Calculated properties

1. α-phosphorus(V) nitride (C2/c), Se incorporated on the N sublattice (SeN) (site 3 of 3), 1 in 30: DFT-r2SCAN (remark: doubtful: two programs disagree under PBEsol) energy of substitution 4.76 eV
2. CaMn3V4O12 (Im-3), Se incorporated on the O sublattice (Se_O), 1 in 24: SOGGA (remark: doubtful: it includes the strain energy of another functional's geometry) energy of substitution 5.74 eV
3. MoCu (P4/mmm), Nb incorporated on the Mo sublattice (NbMo), 1 in 16: DFT-PBEsol energy of substitution -0.27 eV
4. Ta3Nb5As3P5 (P1), S incorporated on the P sublattice (SP) (next to 6 Nb), 1 in 10: DFT-PBEsol energy of substitution -0.22 eV